TeO2 on MoTe2 by HSE06 with r2SCAN's spin-orbit shift → calculated band gap Eg of the bottom layer 1.367 eV, calculated band gap Eg of the top layer 3.665 eV
Ti5Si3 (0001)/CrSb (0001) by r2SCAN+rVV10 → ideal work of separation 3.68 J/m2, closest atomic contact across the interface 2.45 Å, work function difference (film minus the substrate) -0.69 eV
MnF2 (100) on an AgTaF6 (001) substrate by r2SCAN+rVV10 with HSE06 band edges → valence band offset (film relative to the substrate) 1.41 eV, conduction band offset (film relative to the substrate) 1.03 eV
SrSn2As2 (0001)/Cu2WS4 (001) by r2SCAN+rVV10 → closest atomic contact across the interface 3.41 Å, potential step due to the interface dipole -0.42 eV